Simulation summary

compound	symmetry	system	functional	result
nickel disilicide	Fm-3m, #225	-	GW (G0W0 from PBEsol)	density of electronic states g(E) within roughly 0.2 eV on either side of the Fermi level 0.290 states/eV per atom; mean Fermi velocity ⟨v_F⟩ 5.047 10⁵ m/s
Hf2InGa	P4/mmm	-	PBEsol	density of electronic states g(E) within roughly 0.2 eV on either side of the Fermi level 0.668 states/eV per atom; VRH shear modulus G 56.63 GPa; Young's modulus (Voigt–Reuss–Hill average) 145.8 GPa; elastic modulus C11 194.0 GPa; elastic modulus C12 71.54 GPa; elastic modulus C13 79.08 GPa
AlAgBa	P4/nmm, #129	-	PBEsol+D3(BJ)	density of electronic states g(E) within roughly 0.2 eV on either side of the Fermi level 0.938 states/eV per atom
Sc2AsTe	R-3m, #166	-	AM05	density of electronic states g(E) within roughly 0.2 eV on either side of the Fermi level 0.453 states/eV per atom; mean Fermi velocity ⟨v_F⟩ 4.766 10⁵ m/s
FeB-type hafnium monosilicide	-	(100) in-plane biaxial strain of +0.5%	r²SCAN	density of electronic states g(E) within roughly 0.2 eV on either side of the Fermi level 0.204 states/eV per atom; energy difference ΔE with respect to the unstrained lattice 0.753 meV/atom; average in-plane stress (tensile positive) 1.472 GPa
CaBaN4	C2, #5	-	HSE06	density of electronic states g(E) within roughly 0.2 eV on either side of the Fermi level 0.333 states/eV per atom
PdSrSb	P-6m2, #187	+1% uniaxial strain parallel to [1-100]	rev-vdW-DF2	density of electronic states g(E) within roughly 0.2 eV on either side of the Fermi level 0.524 states/eV per atom; mean Fermi velocity ⟨v_F⟩ 5.681 10⁵ m/s; energy difference ΔE with respect to the unstrained lattice 0.714 meV/atom; uniaxial tensile stress (negative in compression) 0.777 GPa
Ni3PtN	Pm-3m	-	r²SCAN	density of electronic states g(E) within roughly 0.2 eV on either side of the Fermi level 1.254 states/eV per atom